First-principles data

Calculations on gaseous MnCp(CO)(NH3) (name: ammine(carbonyl)(cyclopentadienyl)manganese) with PBE0-D3(BJ)//ωB97X-D3(BJ) (remark: the singlet is spin-contaminated, so the true gap is probably about twice this; a ground state's spin is unsure) yield an electronic energy of the singlet relative to the triplet of 0.35 eV.
With PBE0-D3(BJ)//ωB97X-D3(BJ), we obtain for gaseous Ni(OH)(dmamp) (name: (1-dimethylamino-2-methyl-2-propoxo)(hydroxo)nickel) (remark: the singlet is spin-contaminated, so the true gap is probably about twice this) an electronic energy of the singlet relative to the triplet of 0.49 eV.